Within DFT (LDA), the (11-20) surface of KCuTe (space group P-6m2) (19.7 Å film) is found to have a conduction band minimum below the vacuum level of 3.0 eV.

Within DFT-r2SCAN, the (11-20) surface of barium gold phosphide (Ba2AuP) (space group R3m) (film thickness 4.6 Å) is found to have a conduction band minimum below the vacuum level of 1.7 eV.

Within DFT-PBEsol, the (001) surface of ordered Mg0.5Zn0.5Te (space group Pnma) (film thickness 11.5 Å) is found to have a conduction band minimum below the vacuum level of 3.1 eV.

The (110) surface of low-cristobalite AlPO4 (space group C2221) (10.2 Å film) was studied in LAK, where its conduction band minimum below the vacuum level equals 2.6 eV.

Within HSEsol, the (100) surface of EuFCl (space group P4/nmm) (film thickness 8.0 Å) is found to have a conduction band minimum below the vacuum level of 1.3 eV.

Within BEEF-vdW, the (11-20) surface of HgInPSe (space group R3m) (film thickness 10.5 Å) is found to have a conduction band minimum below the vacuum level of 4.8 eV.

Within DFT (LDA), a 2D sheet of Sc2BiSbTe6 (space group Pm) (2 layers thick) (remark: doubtful) is found to have a conduction band minimum below the vacuum level of 3.8 eV.

The (100) surface of strontium lead selenide (Sr4PbSe5) (space group I4/m) (film thickness 4.9 Å) was studied in DFT-r2SCAN, where its conduction band minimum below the vacuum level equals 3.1 eV.

A 2D sheet of CeH2P2O6 (space group P-3m1) (3 layers thick) was studied in r2SCAN+D3(BJ), where its conduction band minimum below the vacuum level equals 5.3 eV.

Within rVV10, a 2D sheet of AsP (space group P2_1/m) (4 layers thick) is found to have a conduction band minimum below the vacuum level of 4.6 eV.

The (100) surface of cesium lead bromide (Cs2PbBr4) (space group C2/m) (film thickness 18.7 Å) was studied in DFT-PBEsol, where its conduction band minimum below the vacuum level equals 2.5 eV.

Within DFT-HSE06, a neutral Sn_Zn center in a sheet of SnZnSeTe (36-site supercell) (remark: doubtful) is found to have a conduction band minimum below the vacuum level of 4.5 eV.

Within DFT-r2SCAN, the (11-20) surface of KClF2 (space group R-3m) (film thickness 10.8 Å) is found to have a conduction band minimum below the vacuum level of 3.1 eV.

Within LAK, the (110) surface of anatase (TiO2) (film thickness 5.3 Å) is found to have a conduction band minimum below the vacuum level of 4.2 eV. In experiments on TiO2 (anatase, I41/amd), the electron affinity is 3.9 eV.

Within HISS, the (11-20) surface of ordered AlP0.2Sb0.8 (space group R3m) (film thickness 4.3 Å) is found to have a conduction band minimum below the vacuum level of 3.6 eV.

Within r2SCAN+SOC, the (100) surface of CsLi2Sb (space group Pmmn) (9.5 Å film) is found to have a conduction band minimum below the vacuum level of 1.9 eV.

Within DFT-r2SCAN, the (001) surface of Cs2HfCl4Br2 (space group C2/m) (film thickness 12.2 Å) is found to have a conduction band minimum below the vacuum level of 2.5 eV.

A (11-20) slab of mercury zinc sulfide (HgZn2S3) (film thickness ~8 Å, plane indexed on the ordered lattice, Te replacing the outermost S atoms) was studied in TASK, where its conduction band minimum below the vacuum level equals 3.1 eV.

Within DFT-HSE06, the (100) surface of Cr2MnZnF8 (space group C2/m) (10.2 Å film) (remark: not the ground state) is found to have a conduction band minimum below the vacuum level of 2.8 eV.

A 2D sheet of calcium tin sulfide (CaSn2S5) (space group Pmmn) (2 layers thick) was studied in r2SCAN+D3(BJ), where its conduction band minimum below the vacuum level equals 4.9 eV.

Within DFT-r2SCAN, the (10-11) surface of magnesium manganese fluoride (MgMn2F6) (space group R-3) (film thickness 9.2 Å) is found to have a conduction band minimum below the vacuum level of 2.8 eV.

The (10-11) surface of A-La2O3 (film thickness 8.9 Å) was studied in DFT-PBEsol, where its conduction band minimum below the vacuum level equals 1.0 eV. In experiments on La2O3 (P-3m1), the electron affinity is 1.9 eV.

The (001) surface of SrGeN2 (space group P21/c) (7.9 Å film) was studied in optB88-vdW, where its conduction band minimum below the vacuum level equals 2.1 eV.

The (100) surface of OsSbTe (space group P21/c) (12.1 Å film) was studied in optB88-vdW, where its conduction band minimum below the vacuum level equals 4.6 eV.